Simulation summary

Calculations on the Zn-N pair ($\mathrm{Zn_{Ga}}$–$\mathrm{N_{O}}$) in monoclinic gallium oxide (charge +2, spin 1, on the Ga site with 4 O at a mean 1.84 Å and the O site with 3 Ga at a mean 1.91 Å, about C1 symmetry, nucleus: O with 1 N at 1.27 Å and 1 Ga at 2.05 Å, 1.27 Å from the atom with the most spin) with r2SCAN on HSE06 geometries (remark: the ground state is unsure) yield a ¹⁷O quadrupole coupling constant of -8.47 MHz and a Voronoi spin population of the atom of 0.422 electrons.

With r2SCAN on HSE06 geometries, we obtain for F on O's site next to La on Hf's site in HfO2 (space group Pca21) (charge +1, spin 1/2, on the O site with 3 Hf at a mean 2.10 Å, about C1 symmetry, nucleus: O with 1 O at 2.07 Å, 2 Hf at 2.09 to 2.10 Å and 1 La at 2.31 Å, with the most spin) (remark: a lower, rearranged state exists; the electron may be partly the host's own) a ¹⁷O quadrupole coupling constant of -7.90 MHz and a Voronoi spin population of the atom of 0.482 electrons.